Formula	Space group	Functional	Heat of formation [eV/atom]
V₂BC	Cmcm, no. 63	r²SCAN+rVV10	-0.74
iron mononitride	F-43m, no. 216	r²SCAN	-0.15
cesium tetrabromopalladate(II)	P4/mmm, no. 123	r²SCAN+rVV10	-1.36
CsLiLu2O4	R3m	r²SCAN	-2.97
lithium hexafluorozirconate	P-31m, no. 162	r²SCAN+rVV10	-3.72
WOS2	P4212	r²SCAN+D4	-1.06
thorium rhodium phosphide ThRhP	P6₃/mmc, no. 194	r²SCAN	-1.45
lanthanum lutetium oxide	R3c, no. 161	r²SCAN	-3.76